Formula; Space group; Method; Theoretical absorption edge offset above Eg [eV]; Direct absorption onset at α = 10 μm⁻¹ [eV]; Direct absorption coefficient at 589 nm [per μm]; Maximum theoretical PV efficiency for a 0.5-micrometer-thick absorber (direct absorption only) [%]
Li2PbGeSe4; I-42m; r2SCAN shifted to the HSE06 gap; 0.22; 2.75; 0.00; 9.9
monoclinic Mo4O4(PO4)5; Cc; r2SCAN+U shifted to the HSE06 gap; 0.01; 3.26; 0.00; 16.0
orthorhombic ZnPdPt2O6; Cmmm; r2SCAN shifted to the HSE06 gap; 0.24; 2.79; 0.00; 12.7
orthorhombic La3CuO6; Cmc21; r2SCAN shifted to the HSE06 gap; 0.11; 2.73; 0.00; 16.2